Simulation summary

crystal; space group; system; theory; mean outward relaxation of the nearest neighbours around the defect [Å]; displacement d_max of the most displaced host atom [Å]
tetragonal AuHf₂; I4/mmm, #139; neutral vacant Hf site, biaxially strained by -0.75% in the (001) plane, cell of 27 atoms; DFT (PBEsol); 0.005; 0.123
hexagonal Se₄TaW; P6̄m2, #187; neutral vacant Ta site, periodic cell with 24 atoms; rev-vdW-DF2; 0.018; 0.090
tetragonal AsNaZn; P4/nmm, #129; neutral antisite As on the Zn sublattice, biaxially strained by +2.25% in the (001) plane, cell of 24 atoms; DFT (PBEsol); 0.076; 0.116
triclinic Mg₃S₆SeZn₄; P1, #1; neutral vacant Mg site (site 2 of 3), periodic cell with 28 atoms; DFT (PBEsol); -0.074; 0.115
rhombohedral B₆N₅P; R3, #146; neutral antisite B on the P sublattice, periodic cell with 48 atoms; r2SCAN meta-GGA; -0.087; 0.107
tetragonal InPS₄; I4̄, #82; neutral vacant In site, periodic cell with 30 atoms; DFT (PBEsol); -0.408; 1.741
trigonal ordered In₀.₅Al₀.₅N; P3m1, #156; neutral antisite Al on the In sublattice, periodic cell with 36 atoms; r2SCAN meta-GGA; -0.203; 0.230
tetragonal ordered Mg₀.₅Cd₀.₅Se; I4̄2d, #122; neutral antisite Mg on the Cd sublattice, periodic cell with 32 atoms; DFT (PBEsol); -0.060; 0.060
Cd2ZnTe3; I-4m2; neutral Zn-on-Cd antisite, 30-atom cell; DFT (PBEsol); -0.145; 0.157
rutile nickelous fluoride; -; neutral vacant Ni site, periodic cell with 24 atoms; DFT (PBEsol); 0.127; 0.155
monoclinic As₄P; Cm, #8; neutral antisite P on the As sublattice (site 8 of 8), periodic cell with 30 atoms; PBE+D3(BJ); -0.073; 0.087
rhombohedral ordered Sn₀.₇₅Ge₀.₂₅O₂; R3̄, #148; neutral vacant Sn site, periodic cell with 24 atoms; r2SCAN meta-GGA; 0.116; 0.293
trigonal CdHgS₃Zn; P3m1, #156; neutral antisite Cd on the Hg sublattice, periodic cell with 24 atoms; DFT (PBE); -0.018; 0.024
orthorhombic ordered W₀.₃₇₅Mo₀.₆₂₅; Pmmm, #47; neutral vacant Mo site (site 2 of 4), periodic cell with 32 atoms; DFT (PBE); -0.023; 0.031
monoclinic ordered Mg₀.₃₇₅Zn₀.₆₂₅S₀.₅Se₀.₅; Pm, #6; neutral vacant Zn site (site 4 of 5), periodic cell with 32 atoms; DFT (PBEsol); -0.008; 0.106
tetragonal ordered W₀.₅Mo₀.₅Si₂; P4/mmm, #123; neutral vacant Mo site, periodic cell with 24 atoms; DFT (PBE); -0.036; 0.048
Mg2GeSiO6; R3; neutral Mg vacancy (site 1 of 2), 40-atom cell; DFT (PBE); 0.090; 0.174
InGa3As4; P-43m; neutral In vacancy, 32-atom cell; r2SCAN meta-GGA; -0.246; 0.246
orthorhombic CHf₂N₂Ti; Imm2, #44; neutral antisite Hf on the Ti sublattice, periodic cell with 30 atoms; DFT (PBE); 0.027; 0.035
monoclinic BiSb₃Se₃Te₃; Cm, #8; neutral vacant Sb site (site 1 of 3), periodic cell with 30 atoms; PBE+D3(BJ); 0.102; 0.258
trigonal Ge₃Si₂Sn; P3m1, #156; neutral antisite Ge on the Sn sublattice, periodic cell with 24 atoms; DFT (PBEsol); -0.116; 0.143
orthorhombic ordered Hf₀.₅Zr₀.₅O₂; Pban, #50; neutral vacant Hf site, periodic cell with 24 atoms; DFT (PBE); 0.077; 0.363
rhombohedral ordered In₀.₅Ga₀.₅P₀.₅Sb₀.₅; R3m, #160; neutral vacant Ga site, periodic cell with 28 atoms; DFT (PBEsol); -0.513; 2.263
monoclinic magnesium metagermanate; C2/m, #12; neutral antisite Ge on the Mg sublattice, periodic cell with 30 atoms; DFT (PBE); 0.131; 0.223